DFT results

gamma-InSe, under uniaxial strain of -1% in the [0001] direction | SevenNet-0+D3(BJ) (machine-learned potential) | lowest optical phonon frequency at Γ (imaginary shown as negative) 16.90 cm-1
ordered In₀.₇₅Ga₀.₂₅Sb (space group P4̄3m) | LDA | E_f -0.11 eV per atom
FeNbSe4 (space group P-6m2), -1.2% biaxial strain in the (0001) plane | rev-vdW-DF2 | theoretical energy gap 0.00 eV
ordered AlP₀.₆₂₅As₀.₃₇₅ (space group Pm) | LDA | mean atomic volume 20.8 Å³ per atom
Ca1 Sc2 Sn2 (space group P4mm) | GGA-PBEsol (remark: doubtful: the gap is so narrow that the bands may be crossed or inverted) | theoretical energy gap 0.10 eV
HgMg3S2Se2 (space group Cmm2) | PET-OMat-S (machine-learned potential) | lowest optical phonon frequency at Γ (imaginary shown as negative) 39.47 cm-1
Ga2AlAs2Sb (space group Imm2), +1.5% uniaxial strain along [100] | r²SCAN | unit cell dimension a 4.189 Å | unit-cell parameter b 4.130 Å | c-axis lattice parameter 17.37 Å | crystallographic density D_x 4.842 g cm⁻³ | mean nearest-neighbor separation 2.511 Å | minimum first-shell distance around Sb 2.618 Å
Cd1 Ga1 In1 O4 (space group Imma), -2.25% biaxial strain parallel to (100) | HSE06@PBE | theoretical energy gap 2.50 eV
C4 Nb2 Ta1 Ti1 (space group P2/m) | GGA-PBEsol | E_f -0.75 eV per atom
Cd6ZnSeTe6 (space group Cm) | GGA-PBEsol | hole effective mass (harmonic mean over directions) 0.117 m_0
Pb2SbVO6 (space group P4/mmm) | HSE | highest spin magnetic moment among all atomic sites 1.485 Bohr magnetons
O7 Sn2 Sr3 (space group I4/mmm) | r²SCAN | crystallographic density D_x 5.958 g cm⁻³ | mean nearest-neighbor separation 2.166 Å | unit cell dimension a 4.063 Å | c-axis lattice parameter 20.67 Å | average nearest-neighbor distance at the 6-coordinate Sn site 2.036 Å
CdZnSSe (space group R3m) | GGA-PBEsol | E_f -0.61 eV per atom
hcp Pd | r2SCAN+rVV10 (remark: doubtful) | D(E_F) 2.233 states/eV per atom
Hf2 O8 Sn1 Ti1 (space group Immm), under uniaxial strain of -0.75% in the [010] direction | GGA-PBEsol | unit cell dimension a 6.320 Å | unit-cell parameter b 6.636 Å | c-axis lattice parameter 6.737 Å | crystallographic density D_x 7.658 g cm⁻³ | mean nearest-neighbor separation 2.002 Å | minimum first-shell distance around Hf 2.056 Å
ordered Mg₀.₅Zn₀.₅Te (space group P4̄m2) | HSE06@PBE | theoretical energy gap 2.25 eV
CdZnCl4, sheet, +2% biaxial strain in its plane | GGA-PBE | electron affinity χ 4.02 eV
Al1 Ga3 O8 Zn2 (space group R3̄m) | PBEsol+U | hole effective mass (harmonic mean over directions) 2.101 m_0
Li2HOCl (space group Pnma), -1.2% biaxial strain in the (001) plane | GGA-PBEsol | maximum distance from Li to its first-shell neighbors 1.921 Å | strain along the (001) plane normal 1.320 %
ordered MoS₀.₅Se₁.₅ (space group P3m1) | r²SCAN | theoretical minimum direct band gap 1.034 eV
I1 Na1 (space group Fm3̄m) | GW (G0W0@PBE) | theoretical energy gap 5.55 eV [measured: band gap 5.9 eV (rock salt, mostly low-temperature values)]
Ge1 I2 La1 Y1 (space group R3m), +3% biaxial strain parallel to (0001), zero out-of-plane strain | LDA | strain energy 15.61 meV/atom | mean in-plane stress (negative in compression) 2.392 GPa
Ba1 Ca1 Hf2 O6 (space group P4/mmm) | SevenNet-0 (machine-learned potential) | elastic stiffness constant C44 68.25 GPa | Poisson's ratio (Voigt–Reuss–Hill average) 0.271 | polycrystalline longitudinal sound velocity 6.226 km/s | transverse sound velocity v_t of the polycrystalline aggregate 3.492 km/s | Debye temperature from elastic wave velocities 476.4 K
As1 Nb6 P5 (space group C2) | GGA-PBE | unit cell dimension a 4.762 Å | unit-cell parameter b 11.47 Å | c-axis lattice parameter 7.515 Å | crystallographic density D_x 6.704 g cm⁻³ | mean nearest-neighbor separation 2.537 Å | angle β between the conventional lattice vectors a and c 108.2 °